Simulation summary

formula & case & method & remark & result \\
\hline
clean rutile SnO$_2$(110) surface & ligand transfer O* + Hacnac → O-H* + acnac* (acnac = 4-iminopent-2-en-2-olate), which hands acnac to a top Sn atom (originally bonded to 5 O), 1.29 nm² supercell & r²SCAN+rVV10 & sensitive to the slab's thickness & Bader charge of the reacting Sn atom at the transition state 2.54 e; Bader charge of the reacting O atom at the transition state -1.26 e; Bader charge of the reacting H atom at the transition state 0.56 e; Bader charge of the reacting N atom at the transition state -1.32 e \\
α-cristobalite SiO2(101) with 4.9 single silanols per nm² & reaction O-Sn(NMe2)3* + H2O2 → O-Sn(NMe2)2(OOH)* + HNMe2 (co-reactant's ligand exchange; following O-H* + Sn(NMe2)4 → O-Sn(NMe2)3* + HNMe2; the grafted Sn is bonded to one O of the surface), 1.63 nm² cell & r²SCAN+rVV10 & charges from the smooth valence density & Bader charge of the reacting Sn atom at the transition state 2.23 e; Bader charge of the reacting N atom at the transition state -1.25 e \\